{"compound": "gas-phase dissociative electron attachment e⁻ + Si(NH2)(NMe2)2 → Si(NMe2)2 + NH2⁻", "method": "B2GP-PLYP-D3(BJ)//ωB97X-D3(BJ)", "remark": "not checked against measurements", "0 K thermochemical threshold energy [eV]": 1.85}
{"compound": "gaseous HfClBr3", "system": "name: tribromochlorohafnium", "method": "ωB97M-V without VV10//ωB97X-D3(BJ)", "remark": "not checked against measurements", "isotropic static electronic polarizability [Å³]": 17.3}
{"compound": "gaseous SiCl(NMe2)", "system": "name: chloro(dimethylamido)silicon", "method": "ωB97X-D3(BJ)", "ZPE [eV]": 2.325}
{"compound": "surface reaction cyclo[CH(SiI3)CHCHCHCH](ads) → cyclo[CH(SiI2)CHCHCHCH](ads) + I(ads) on tetragonal MoSi2(112) (Si termination)", "method": "rev-vdW-DF2", "remark": "this method missed its lab check; the barrier may be too low, as DFT didn't follow the whole path", "intrinsic activation energy of the surface step, from the adsorbed reactant [eV]": 0.41, "transition-state energy relative to the gas-phase reactant [eV]": -1.74}
{"compound": "bare Co(0001)", "system": "surface Co atom (bonded to H and 9 Co, and to B of the adsorbate; level with the adsorbate-free surface's top heavy atom; one of 2 alike) beside reacted B2H6 (split into B2H5 (on Co) and H (on Co)), coverage 1.19 per nm²", "method": "PBEsol ΔSCF on r²SCAN+rVV10 geometries", "remark": "its lab check passed, but had no case like this; other products may be lower; about the mean of a spin-split line", "Co 2p3/2 binding energy shift relative to the substrate peak [eV]": -0.02}
{"compound": "O-transfer step from adsorbed MoO(CH3)Cl to the Mo(110) surface, MoO(CH3)Cl* → Mo(CH3)Cl* + O*", "method": "harmonic transition-state theory on RPBE//rev-vdW-DF2", "log10 of the forward rate constant in s⁻¹ at 200 °C": 12.5, "log10 of the forward rate constant in s⁻¹ at 300 °C": 12.6, "log10 of the forward rate constant in s⁻¹ at 400 °C": 12.8, "log10 of the reverse rate constant in s⁻¹ at 300 °C, per site at unit coverages": 4.7}
{"compound": "gas-phase EI fragmentation pathway MoOClI + e⁻ → MoClI + O⁺ + 2e⁻", "method": "CCSD(T)//ωB97X-D3(BJ)", "remark": "not checked against measurements; some of this molecule's thresholds have a large triples correction", "0 K thermochemical threshold energy [eV]": 20.26}
{"compound": "a-InGaZnO4 at a low density of 5.24 g/cm³", "system": "In atom (neighbours O at 2.07, 2.10, 2.12, 2.25 and 2.29 Å; nearest metal Ga at 2.92 Å; 3.22 Å from the defect) at interstitial H (charge 0; as H on metal; nearest metals In at 2.3 Å, Ga at 3.1 Å, In at 3.1 Å, Zn at 3.2 Å and In at 3.2 Å)", "method": "LAK on r²SCAN geometries", "remark": "a learned potential made the glass; the isotropic part lacks core polarization; this form is never the stable one in HSE06", "¹¹⁵In Fermi contact hyperfine coupling [MHz]": -25.0, "smallest-magnitude principal value of the ¹¹⁵In hyperfine tensor [MHz]": -24.2, "principal hyperfine parameter A_ii of ¹¹⁵In (second largest in magnitude) [MHz]": -24.7, "¹¹⁵In hyperfine coupling tensor principal component (largest in magnitude) [MHz]": -26.2}
{"compound": "layered hexagonal (held flat) ZnO", "system": "clamped to the wurtzite phase's (0001) plane at +3% biaxial strain", "method": "r²SCAN+rVV10", "mean Bader charge on Zn atoms [e]": 1.31, "mean Bader charge on O atoms [e]": -1.31}
{"compound": "HF adsorbed on α-cristobalite SiO2(101) with 4.9 NH2 per nm²", "system": "coverage 0.61 per nm², intact", "method": "RPBE-D3//r²SCAN+rVV10", "remark": "not checked against measurements; the surface is metastable, as it has a lower form", "E_ads (negative for stable adsorption) [eV]": -0.60}
{"compound": "the reaction Rh(acac)(cod)* → Rh(cyclo[CH2CH2CHCHCH2CHCHCH])(acac)* + H* on Rh(111) precovered with 2.5 CH3 per nm²", "system": "1.57 nm² cell, acac: acetylacetonate, cod: 1,5-cyclooctadiene", "method": "optB88-vdW//rev-vdW-DF2", "remark": "the same calculation in rev-vdW-DF2 missed its lab check on clean surfaces' barriers; the search may have missed a lower arrangement of the layer", "transition-state destabilization relative to the clean surface, both energies referenced to the gas (positive = less stable) [eV]": -0.22}
{"compound": "one gold atom on an unsupported 1T-phase HfSe2 monolayer with one selenium vacancy on the upper side", "method": "HSE06+rVV10 on r²SCAN+rVV10 geometries", "remark": "not checked against measurements", "penetration barrier from above, relative to the landing site [eV]": 3.79, "E_b(bottom→top) through the sheet, referenced to the landing site [eV]": 0.75}
{"compound": "isolated Hf⁰–W⁰ atom pair", "system": "zero of energy at infinitely separated atoms, lowest electronic state obtained", "method": "scalar-relativistic PBE0", "remark": "not checked against measurements", "interaction energy at a separation of 0.4 Å [eV]": 10114.3, "interaction energy at a separation of 0.45 Å [eV]": 7049.0, "interaction energy at a separation of 0.5 Å [eV]": 4957.7, "interaction energy at a separation of 0.6 Å [eV]": 2517.3, "interaction energy at a separation of 0.7 Å [eV]": 1344.4, "interaction energy at a separation of 0.8 Å [eV]": 754.8}
{"compound": "baddeleyite-type HfO2", "system": "F(O)-N(i), charge +1, spin 1/2, on the O site with 3 Hf at a mean 2.08 Å, about C1 symmetry, nucleus: Hf with 7 O at 2.04 to 2.31 Å and 1 N at 2.78 Å, 2.78 Å from the atom with the most spin", "method": "r²SCAN on HSE06 geometries", "remark": "this charge is never the stable one; the isotropic part lacks core polarization", "¹⁷⁷Hf isotropic hyperfine parameter a_iso [MHz]": -2.73, "¹⁷⁷Hf dipolar HFC A_dip (A∥ = A_iso + 2A_dip) [MHz]": 0.62}
{"compound": "c-BN", "system": "Cu(i)", "method": "r²SCAN", "remark": "may be far off, from a poor partition", "Bader charge of the Cu atom in charge state +2 [e]": 0.92, "Bader charge of the Cu atom in charge state +1 [e]": 0.54, "Bader charge of the Cu atom in charge state -1 [e]": 0.52}
{"compound": "A-type La2O3", "system": "V(O)-V(O), charge -2, spin 1, on the O site with 6 La at a mean 2.73 Å and the O site with 4 La at a mean 2.39 Å, about Cs symmetry, nucleus: La with 6 O at 2.38 to 2.85 Å, 3.69 Å from the atom with the most spin", "method": "HSE", "net spin within the atom's Voronoi cell [electrons]": 0.082, "spin-up minus spin-down s occupation in the atom's PAW sphere [electrons]": -0.001, "N_p↑ − N_p↓ in the atom's PAW sphere [electrons]": 0.004, "d-orbital spin population in the atom's PAW sphere [electrons]": 0.029, "f-projected spin magnetization within the atom's PAW sphere [electrons]": 0.008}
{"compound": "aqueous cleavage of the Si-As bond of Si(OH)3-AsH2 (a cluster model of arsenic-doped silicon) by HF2⁻", "system": "plus 3 explicit H2O, etchant conc. 1 M, proceeding associatively", "method": "ωB97M-V/C-PCM//B3LYP-D4", "remark": "this method missed its lab check; the change with temperature is unreliable", "base-10 logarithm of the per-bond Eyring rate in s⁻¹ at 80 °C and an etchant concentration of 1 mol L⁻¹": 2.3}
{"compound": "adsorbate-free Ru (0001) facet", "system": "F atom (bonded to W; F-W 1.86 Å) of intact adsorbed WF6, surface coverage 0.99 nm⁻²", "method": "r²SCAN on r²SCAN+rVV10 geometries", "ground-state QTAIM charge of F [e]": -0.60, "Bader charge of F with the core hole (hole charge included) [e]": 0.02, "screening electrons gained by the adsorbate with the core hole (Bader count, which overstates charge transfer)": 0.70}
{"compound": "interstitial C at the metastable form of the coincidence interface of NiAl(110) with N-terminated wurtzite AlN(000-1)", "system": "0.93 nm² of interface per solute atom, surface cell ratio 8:11, relative rotation 12.4°, residual AlN strain 3.7% / -2.7%", "method": "r²SCAN", "remark": "this method missed its lab check; an idealized interface, with no sites tried inside the AlN; the clean interface may be only metastable; the conductor would break within itself first; the fracture surfaces are metastable; includes a transfer of charge that parted faces wouldn't have", "Rice-Wang embrittlement energy per solute atom, signed negative for embrittlers and positive for cohesion enhancers, solute ending up on the AlN fracture surface [eV]": -2.46, "W_sep(segregated) − W_sep(clean) per unit area, solute on the AlN fracture surface [J m-2]": -0.42}
{"compound": "shorted SrRuO3(001)/PbTiO3(001)/SrRuO3(001) MFM stack (tetragonal P4mm ferroelectric, RuO2 electrode termination)", "system": "monodomain ferroelectric of 21 cation planes with PbO terminations, cubic-perovskite-type SrRuO3 epitaxially strained to it, atomically sharp interfaces", "method": "spin-polarized r²SCAN+rVV10 on geometries relaxed without spin", "remark": "the same calculation in HSE06 missed its lab check; carriers spilled into the film in r2SCAN+rVV10, so barriers and fields reflect a pinned band edge, not the interface", "n-type SBH (polarization away from the interface) [eV]": 1.29, "electron barrier height for polarization directed toward the interface [eV]": -0.09, "p-type SBH (polarization away from the interface) [eV]": 0.71, "hole injection barrier at the electrode to which the polarization points [eV]": 2.09}
{"compound": "amorphous phase of In-Ga-Zn-O with 1:3:2 cation stoichiometry", "system": "Zn atom (bonded to 5 O; to 4 O without the defect; 2.65 Å from the defect) at interstitial H (charge -1; as a hydroxyl; nearest metals Ga at 2.4 Å, Ga at 2.5 Å, Zn at 2.6 Å, Zn at 2.7 Å and In at 2.8 Å)", "method": "r²SCAN", "remark": "such values missed their lab check; a learned potential made the glass; metals trap two of the electrons, and in HSE06 such forms are almost never as stable as charge +1", "C_Q(⁶⁷Zn) [MHz]": 17.4, "asymmetry parameter of the nuclear quadrupole interaction": 0.79}
{"compound": "the intermediate in the aqueous cleavage of the Si-H bond of Si(OSiH3)3-H (a cluster model of silicon's native oxide) by water (helped by H3PO4)", "system": "3 further explicit waters, etchant at 1 mol/L, associative path; at this point: adduct", "method": "ωB97M-V/SMD//B3LYP-D4", "Si(central)–H(leaving) Wiberg index": 0.83, "charge of the central Si in Knizia's intrinsic atomic orbital scheme [e]": 1.62, "leaving H atom charge (IAO) [e]": -0.21}
{"compound": "gas-phase dissociative electron attachment e⁻ + MnMe(CO)3 → Mn(CO)3 + CH3⁻", "method": "B2GP-PLYP-D3(BJ)//ωB97X-D3(BJ)", "remark": "not checked against measurements; the double hybrid and the other functionals disagree; a ground state's spin is unsure; spin-contaminated", "0 K thermochemical threshold energy [eV]": 3.04}
{"compound": "tetragonal (P42/nmc) Hf0.5Zr0.5O2 with Sc on 12.5% of the cation sites and compensating vacancies on 3.12% of the O sites", "system": "stress-free, one quasi-random Hf14Zr14Sc4O62 cell", "method": "GGA-PBEsol", "remark": "not checked against measurements", "mean electronic dielectric constant": 5.31}
{"compound": "trivalent silicon center (three Si-Si back bonds) plus added fluorine near the (001) Si/Al2O3 boundary", "system": "0.6 Å from the bottom Al2O3/Si(001) interface (interface 2), on the Si side", "method": "HSE", "remark": "one site in one model; shallow levels aren't counted; a lower structure may be missing", "charge state stable for all Fermi levels in the Si band gap [e]": 0.00}
{"compound": "perovskite-structured CaZrO3", "system": "(001) film at +3% biaxial strain, space group Cc, pseudocubic axes a ≤ b", "method": "GGA-PBEsol", "remark": "not checked against measurements", "mean polar displacement Δ_Zr along a [angstrom]": 0.142, "polar displacement parallel to b averaged over zirconium sites [angstrom]": 0.142, "mean Zr polar displacement along the c axis [angstrom]": 0.094, "ionic polarization P_ion (nominal charges) [μC/cm2]": 48.7}
{"compound": "gaseous CuH(acac)", "system": "name: (acetylacetonato)hydridocopper", "method": "binary-encounter-Bethe (BEB) theory on Hartree-Fock orbitals with an ωB97M-V threshold", "remark": "not checked against measurements; Hartree-Fock's electronic state may differ from DFT's", "total ionization cross section at an incident electron energy of 10 eV [Å²]": 0.195, "total ionization cross section at an incident electron energy of 12 eV [Å²]": 0.695, "total ionization cross section at an incident electron energy of 15 eV [Å²]": 1.79, "total ionization cross section at an incident electron energy of 20 eV [Å²]": 4.68, "total ionization cross section at an incident electron energy of 30 eV [Å²]": 9.59, "total ionization cross section at an incident electron energy of 50 eV [Å²]": 14.3}
{"compound": "cubic Ru1 Si1", "space_group": "No. 221", "system": "S bound to the Ru vacancy, S adjacent to 6 Si and 2 Ru, including the cost of creating the vacancy, H2S as S source with H2 as by-product, elemental reservoir for the removed Ru", "method": "r²SCAN", "remark": "not checked against measurements", "solution energy without ZPE correction [eV]": 5.38, "solution energy E_sol including zero-point energy [eV]": 5.29}
{"compound": "gas-phase ion-pair dissociation e⁻ + GeH(SiH3) → Ge(SiH3)⁺ + H⁻ + e⁻", "method": "B2GP-PLYP-D3(BJ)//ωB97X-D3(BJ)", "remark": "not checked against measurements", "0 K thermochemical threshold energy [eV]": 9.78}
{"compound": "Co(CO)4 adsorbed on Si-terminated CoSi2(111)", "method": "rev-vdW-DF2", "shortest Co–Si bond length between adsorbate and surface [angstrom]": 2.44, "d_min(Co_ads-Co_surf) [angstrom]": 2.72, "shortest C–Co bond length between adsorbate and surface [angstrom]": 1.83, "shortest C–Si bond length between adsorbate and surface [angstrom]": 2.16, "shortest O–Si bond length between adsorbate and surface [angstrom]": 1.84, "longest Co-C bond length in the adsorbate [angstrom]": 1.85}
{"compound": "amorphous phase of In-Ga-Zn-O with 2:1:2 cation stoichiometry", "system": "Zn atom (bonded to 3 O; 3.60 Å from the defect) at interstitial H (charge -1; as a hydroxyl; nearest metals In at 2.6 Å, Zn at 2.7 Å, In at 2.7 Å, In at 2.7 Å and In at 2.8 Å)", "method": "LAK on r²SCAN geometries", "remark": "such values missed their lab check; a learned potential made the glass; it may ionize in a larger cell; metals trap two of the electrons, and in HSE06 such forms are almost never as stable as charge +1; includes a lasting rearrangement of the glass", "C_Q(⁶⁷Zn) [MHz]": 55.8}
{"compound": "the aqueous cleavage of the Zr-O bond of ZrF3-OZr(OH)3 (a cluster model of ZrO2) by HF with H3O⁺", "system": "3 further explicit waters, etchant at 1 mol/L, its parts already together, a path on which the metal first binds the new group", "method": "PBE0-D3(BJ)/SMD//B3LYP-D4", "remark": "this method missed its lab check; the metal has fewer neighbors than in many solids, so may react far more easily than its film; the metal may hold too few waters; ωB97M-V's barriers on metals are below measured ones; forms with a further bridge, which can be much lower, were left out", "maximum Gibbs energy rise from the reactants or any minimum to a later transition state at 25 °C [kJ mol⁻¹]": 51.9, "log10 of the Eyring rate constant per bond (s⁻¹) at 25 °C and 1 M preassociated etchant": 3.7}